First-principles data

N DB with three Ga back bonds near the Si3N4/GaN interfaces on the polar faces, 0.9 Å into the GaN from interface 2, the N face, (000-1), of GaN against Si3N4, total charge +1, reaction: N-H + H on an anion → bare N + H2
functional: HSE06
remark: one path at one site in one model; an end point may not be fully relaxed; the path dips below its start; not checked against measurements
E_IS relative to isolated DB⁰ + H2(g) + h⁺ at the GaN VBM: -4.24 eV